First-principles data

Crystal, System, Functional, Remark, Result
amorphous GaZnO_x (Ga/Zn = 1/2), hydroxyl's O at interstitial H (charge +1), HSE06 on r2SCAN geometries, such values missed their lab check; a learned potential made the glass; most sites include a lasting rearrangement of the glass, ¹⁷O quadrupole coupling constant magnitude C_Q averaged over the 3 sites where the ¹⁷O bonds to 2 Zn 6.73 MHz; ¹⁷O quadrupole coupling constant magnitude C_Q averaged over the 9 sites where the ¹⁷O bonds to 3 Zn 5.45 MHz
"amorphous multicomponent oxide with In, Ga and Zn cations in a mole ratio of 5:1:3", hydroxyl's O at an O vacancy holding two H (charge +2), LAK on r2SCAN geometries, such values missed their lab check; a learned potential made the glass; some sites include a lasting rearrangement of the glass, "mean abs(C_Q) of ¹⁷O over 6 sites 4.99 MHz; unsigned ¹⁷O QCC (C_Q), min. over 6 sites 3.53 MHz; greatest magnitude of C_Q = e²qQ/h for ¹⁷O among 6 sites 6.24 MHz; site-to-site variation in the absolute ¹⁷O quadrupole coupling constant C_Q (1σ, 6 sites) 0.91 MHz; ¹⁷O quadrupole coupling constant magnitude C_Q averaged over the 3 sites where the ¹⁷O bonds to 3 In 4.85 MHz; unsigned ¹⁷O QCC (C_Q), avg. of the 3 O(1 In, 2 Zn) sites 5.13 MHz"
"amorphous multicomponent oxide with In, Ga and Zn cations in a mole ratio of 4:2:3", O atom (of those within 4 Å) whose 1s level changes most at an O vacancy holding one H (charge -1; with two electrons trapped on metals), r²SCAN, such values missed their lab check; a learned potential made the glass; most sites may ionize in a larger cell; some sites include a lasting rearrangement of the glass; most sites are probably less stable than at charge +1, "¹⁷O NQCC magnitude abs(C_Q), averaged over the 3 sites where it is bonded to 1 In, 1 Ga and 1 Zn 4.83 MHz"
amorphous InGaZnO₄ (a-InGaZnO₄), hydroxyl's O at interstitial H (charge +1), r²SCAN, such values missed their lab check; a learned potential made the glass; some sites aren't minima in HSE06; some sites include a lasting rearrangement of the glass, "unsigned ¹⁷O QCC (C_Q), avg. of the 12 O(1 In, 2 Zn) sites 5.18 MHz"
"amorphous multicomponent oxide with In, Ga and Zn cations in a mole ratio of 1:1:4", hydroxyl's O at interstitial H (charge +1), HSE06 on r2SCAN geometries, such values missed their lab check; a learned potential made the glass; most sites include a lasting rearrangement of the glass, "mean abs(C_Q) of ¹⁷O over 23 sites 5.18 MHz; unsigned ¹⁷O QCC (C_Q), min. over 23 sites 3.93 MHz; greatest magnitude of C_Q = e²qQ/h for ¹⁷O among 23 sites 7.51 MHz; site-to-site variation in the absolute ¹⁷O quadrupole coupling constant C_Q (1σ, 23 sites) 0.94 MHz; unsigned ¹⁷O QCC (C_Q), avg. of the 4 O(1 Ga, 2 Zn) sites 5.09 MHz; unsigned ¹⁷O QCC (C_Q), avg. of the 6 O(1 In, 2 Zn) sites 4.67 MHz"